Simulation summary

compound & symmetry & system & theory & remark & result \\
\hline
Ir2Si & Pnma & Cu on the Si site, 12.5% Cu & v2-sregTM & - & density of states within about 0.4 eV of the Fermi energy 0.524 states/eV per atom \\
Sr2AlNbO6 & Fm-3m & Hf substituting for Nb, 1 in 4 & r²SCAN & doubtful & total spin magnetic moment of the cell 0.332 μB; largest single-site spin moment (m_max) 0.030 μB \\
InSnBi & F-43m & (110) surface, 10.3 Å film & DFT-LDA & - & calculated electronic band gap 0.00 eV \\
Sn2Sb2STe4 & P-3m1 & - & r²SCAN & - & calculated largest eigenvalue gap in the neighborhood of the Fermi level 0.267 eV; calculated HOMO-LUMO gap 0.267 eV \\
K2Pb2AsSb & P3m1 & neutral Sb-site vacancy, 24-atom cell, from the pure elements & MACE-MPA-0 (machine-learned potential) & - & formation energy E_f 1.18 eV \\
In2Te & Cmcm & (010) surface, 19.4 Å film & GGA-PBEsol & - & density of states within about 0.2 eV of the Fermi energy 0.344 states/eV per atom \\
Ta2Sn3Se10 & P-3m1 & neutral Li at an interstitial site, 45-atom cell & rVV10 & - & density of states within about 0.4 eV of the Fermi energy 0.397 states/eV per atom \\
V4InAlC2 & P-6m2 & (11-20) surface, 4.4 Å film & HSEsol & - & calculated electronic band gap 0.00 eV \\
PtCu3Zn4 & Pmma & Ga on the Zn site (site 2 of 2), 1 in 16 & r2SCAN+SOC & doubtful: it includes the strain energy of another functional's geometry & substitution energy -0.02 eV \\
thortveitite (Sc2Si2O7) & - & Na on the Sc site, 1 in 6 & GGA-PBEsol & doubtful: the cell isn't fully relaxed & total spin magnetic moment of the cell 2 μB; largest single-site spin moment (m_max) 0.244 μB \\
Pt8Ni & I4/mmm & (100) surface, 12.3 Å film & GGA-PBEsol & - & density of states within about 0.2 eV of the Fermi energy 1.736 states/eV per atom; spin polarization near the Fermi level -20.63 %; largest single-site spin moment (m_max) 0.798 μB \\
Al8N4AsP3 & Cm & - & r²SCAN & - & mean atomic volume 14.8 Å³/atom \\
YHBr2 & R3m & neutral interstitial H, 28-atom cell & r2SCAN+D3(BJ) & - & total spin magnetic moment of the cell 1 μB; largest single-site spin moment (m_max) 0.064 μB \\
Fe5O8 & - & (110) film, about 10 Å thick & HSE & - & largest single-site spin moment (m_max) 4.064 μB \\
CoIr3Pt4Si4 & I-42m & - & SevenNet-l3i5 (machine-learned potential) & - & heat of formation -0.53 eV atom⁻¹ \\
Ga4TeSeS2 & Pm & sheet, 2 layers & mTASK & doubtful & E_vac − E_VBM 5.10 eV \\
W3Ti5Si8 & Pmm2 & neutral Si-site vacancy (site 2 of 4), 32-atom cell, from the pure elements & MACE-MPA-0 (machine-learned potential) & - & formation energy E_f 1.60 eV \\
ordered AlP0.25Sb0.75 & Cm & - & GGA-PBEsol & - & mean atomic volume 27.0 Å³/atom \\
Cu2HgSiSe4 & Pmn2_1 & Ga on the Si site, 1 in 4 & WC & doubtful: it includes the strain energy of another functional's geometry & substitution energy -0.25 eV \\
In6As5Sb & P-4m2 & Zn on the In site (site 3 of 3), 8.33% Zn & r²SCAN & - & length of lattice vector a 4.338 Å; lattice parameter c 18.47 Å; average nearest-neighbor distance at the 4-coordinate dopant site 2.487 Å; atomic volume change ΔΩ/Ω_0 -2.111 % \\
LiSrZnF6 & P312 & - & rev-vdW-DF2 & - & density of states within about 0.4 eV of the Fermi energy 0.636 states/eV per atom \\
BaSr2Ag6 & P6/mmm & neutral interstitial Ag, 27-atom cell & r²SCAN & - & density of states within about 0.4 eV of the Fermi energy 0.383 states/eV per atom \\
Ti3Ge2 & P4/mbm & (100) surface, 6.7 Å film & r²SCAN & - & mean nearest-neighbor separation 2.597 Å; geometric slab thickness excluding atomic radii 5.360 Å; minimum interatomic distance 2.577 Å \\
LaTlI & P-3m1 & - & r2SCAN+rVV10+SOC & - & hole effective mass m_h* harmonically averaged over directions 0.319 m_0 \\
YGaAl2 & P4/mmm & Zn on the Al site, 1 in 16 & PET-MAD-S 1.6 (machine-learned potential) & - & substitution energy 0.06 eV \\
Ni2Se3 & R-3c & neutral interstitial Se, 30-atom cell & GGA-PBEsol & - & density of states within about 0.4 eV of the Fermi energy 0.615 states/eV per atom \\
Ga3PAs2 & P3m1 & - & GW (G₀W₀@r2SCAN) & - & calculated largest eigenvalue gap in the neighborhood of the Fermi level 1.727 eV; calculated HOMO-LUMO gap 1.727 eV \\
Sc3Zr & P6_3/mmc & - & GGA-PBEsol & - & heat of formation 0.01 eV atom⁻¹ \\
K2PuCl6 & C2/m & - & LDA+U & - & magnetization M 0.44 μB/atom \\
Cs3ReO4 & Imm2 & As on the O site (5-fold site), 6.25% As & HSEsol & - & calculated HOMO-LUMO gap 1.304 eV; total spin magnetic moment of the cell 1 μB \\
ordered Hf0.5Zr0.5O2 & Pmn2_1 & - & HSE & - & median energy of optical transitions 9.837 eV \\
Sc2In3AlN6 & P2/m & Ge on the In site (site 1 of 2), 1 in 6 & HSE & - & calculated largest eigenvalue gap in the neighborhood of the Fermi level 0.719 eV; calculated HOMO-LUMO gap 0.000 eV \\